Calculated properties

Within DFT (r2SCAN), a free-standing [100] nanowire (d = 0.62 nm) of Al3Zr (zirconium trialuminide) (No. 139) (D023 structure, 7 atoms per repeat, as Al5Zr2, 300 K, current along the wire) (remark: not checked against measurements; magnetic here, unlike the bulk, perhaps spuriously) is found to have a ballistic conductance at E − EF = -0.2 eV of 2.74 G₀, a ballistic conductance at E − EF = -0.1 eV of 3.46 G₀, a ballistic conductance at E − EF = +0.1 eV of 3.89 G₀ and a ballistic conductance at E − EF = +0.2 eV of 3.49 G₀.

A Ca dopant on a Ga site neighboring a Ge dopant on a Ga site in monoclinic gallium oxide (in its lowest form at each charge) was studied in DFT (r2SCAN) (remark: not checked against measurements), where its Ω_rel at q = 0 equals 11.2 Å3, its slope of the defect formation energy versus biaxial strain in the (001) plane (tensile positive) for charge state 0 equals -207 meV/% and its dE_f/dε (uniaxial stress ∥ [100], tensile ε > 0, q = 0) equals -46 meV/%.

An O atom (bonded to 3 Ga; 3.12 Å from the defect) at an O vacancy with one H 3.9 Å away (charge +1; as H on metal; the missing O was bonded to 3 Ga; the metals nearest to the vacant site are Ga at 1.8 Å, Ga at 2.1 Å, Ga at 2.4 Å, Ga at 2.9 Å and Ga at 3.2 Å) in amorphous Ga-Zn-O with Ga:Zn = 5:1 was studied in DFT (r2SCAN) (remark: not checked against measurements; a learned potential made the glass; without the cell's charged background, about 0.2 eV higher per unit of positive charge; with the core hole its sign may differ), where its ΔEB(O 1s, initial state) with respect to the pristine-film O average equals 0.32 eV and its initial-state ΔBE(O 1s) vs. the same atom without the defect equals 0.25 eV.

A C atom (bonded to 3 H and N; one of 8 alike) of intact adsorbed Sn(NMe2)4 on dried amorphous SiO2, with strained, exposed Si and 1.4 free OH per nm² (coverage 0.69 per nm²) was studied in r²SCAN ΔSCF on r²SCAN+rVV10 geometries (remark: not checked against measurements; one small patch, and a learned potential made the glass; the surface is metastable, as it has a lower form), where its ΔEB(C 1s) vs. gas-phase Sn[N(CH3)2]4 (C bonded to 3 H and N) equals 0.72 eV, its initial-state C 1s CLS (ref.: C bonded to 3 H and N in gas-phase Sn(NMe2)4) equals 1.40 eV and its relaxation contribution to the C 1s BE shift relative to C bonded to 3 H and N in the free Sn(NMe2)4 molecule equals -0.68 eV.

Within optB88-vdW//rev-vdW-DF2, H2_ad on the RhAl(110) facet terminated by both Al and Rh and already bearing H adatoms at an areal density of 13.8 nm⁻² (1.01 nm² cell) (remark: a rough estimate, and no saddle) is found to have an adlayer penetration energy, referenced to the gas-phase molecule of 0.27 eV.

Within ωB97M-V//r²SCAN+rVV10, the ligand transfer F* + Al(CH3)3 → CH3* + AlF(CH3)2, which hands CH3 to a top Hf atom (originally bonded to 5 F and 1 O) on F-covered amorphous HfO2 (6.7 F atoms/nm²) (1.19 nm² cell) (remark: not checked against measurements; one patch of a glass that a learned potential made; the surface is metastable, as it has a lower form) is found to have a ΔE_min of the bound states found relative to the separated reactants of -2.18 eV and a reaction energy from the most strongly bound state found to the separated products of 2.33 eV.

The etch step (*Si)SiF3 + Cl(g) → *Si• + SiClF3(g) (Cl• breaking the last Si-Si back bond; once the site has reacted with 2 F2) on mono-F-terminated Si(100)-(2×1) (one F bonded to each dimer atom) (1.18 nm² cell) was studied in HSE06-D3(BJ)//r²SCAN+rVV10 with a CCSD(T) cluster correction (remark: this method missed its lab check on barriers; a barrierless path may exist; its electronic state is in doubt; semilocal DFT tends to lower or remove radicals' barriers; without the halogen atom's spin-orbit coupling), where its saddle-point energy relative to the separated reactants equals 0.38 eV.

individual V atom on a free-standing 1H-MoTe2 monolayer in which O occupies one Te site of the upper Te plane (at its deepest site) was studied in r²SCAN+rVV10, where its nearest-neighbor V–Te distance equals 2.64 Å.

Within DFT (PBEsol), the band of the skeletal bend at C bonded to three C and Pt (mixed with the skeletal bend at Ir bonded to C and 9 Ir; skeletal bend at CH bonded to two C, Ir and Pt; the highest in wavenumber of 3 such; one mode per cell) at the reacting site after the step Pt(MeCp)Me3 → C9H15Pt* + H* (Pt(MeCp)Me3 dissociates at a C-H bond of the ring's methyl) on clean Ir(111) (1.0 nm² cell) (remark: not checked against measurements; the product may have lower forms) is found to have an IR intensity per cell with the field normal to the surface of 0.1 km/mol.

Within DD-PBE0 on HSE06 geometries, a B dopant on a Si site neighboring a Si-on-Hf antisite defect in HfSiO4 (hafnium silicate) (No. 141) (charge -2, spin 1/2, about Cs symmetry) is found to have a combined contribution of all boron atoms to the net spin magnetisation of 0.00 electrons, a combined contribution of all hafnium atoms to the net spin magnetisation of 0.01 electrons, a combined contribution of all oxygen atoms to the net spin magnetisation of 0.36 electrons and a combined contribution of all silicon atoms to the net spin magnetisation of 0.63 electrons.

AlH(CH3) on θ-CuAl2(001), Al-terminated, precovered with dmap at 2.2 nm⁻² (1.83 nm² cell, dmap: 1-dimethylamino-2-propoxide) was studied in rev-vdW-DF2 (remark: this method missed its lab check on clean surfaces; the surface itself rearranges; the clean surface's cell may differ in width), where its ΔΔE_ads vs. clean surface (positive = weaker binding) equals -0.03 eV.

A Be dopant on a Ga site neighboring a F dopant on a N site in GaN (gallium nitride) (charge -1, atom: Be with 1 F at 1.63 Å and 3 N at 1.75 to 1.82 Å, part of the defect) was studied in DFT (r2SCAN), where its ground-state partial charge on beryllium from Bader analysis equals 1.72 e.

Within PBEsol on HSE06 geometries, a Te dopant on an As site neighboring the Ga vacancy in GaAs (gallium arsenide) (charge -1, spin 1/2, about Cs symmetry, nucleus: Ga with 4 As at 2.45 to 2.47 Å, 2.45 Å from the atom with the most spin) (remark: sensitive to the k-mesh) is found to have a Voronoi spin population of the atom of 0.011 electrons.

Within rev-vdW-DF2, free-standing 2H-WS2 monolayer containing Al_W beside V_S (remark: such values missed their lab check) is found to have a double acceptor level (-1/-2) above Ev of 2.23 eV, a double acceptor level (-1/-2) below Ec of -0.36 eV and an ε(-1/-2) vs. vacuum of -3.70 eV.

diffusion of the Si vacancy along the (112)[1-10] symmetric tilt grain boundary in C11b WSi2 was studied in DFT (r2SCAN) (remark: not checked against measurements), where its Em along [1-10] equals 1.31 eV, its Em along [11-1] equals 2.12 eV, its minimum migration barrier over directions, relative to the bulk value equals 0.63 eV and its migration barrier in the easiest direction minus the bulk's, plus the segregation energy equals -0.64 eV.

Within PBE0-D3(BJ) on r²SCAN+rVV10 geometries, the reaction Ga-O + HCl → Ga-Cl + H-O of one molecule with one Ga-O bond in glassy InGaZnO4 (mean over 3 typical bonds) (remark: the same calculation in r2SCAN+rVV10 missed its lab check on reaction energies; a learned potential made the glass; the search is unsure in glasses with a metal; many such bonds gave no path; at some sites the attacked bond doesn't fully break; at some sites it includes a lasting rearrangement of the glass) is found to have an E(product) − E(empty glass) − E(free molecule) of 1.19 eV.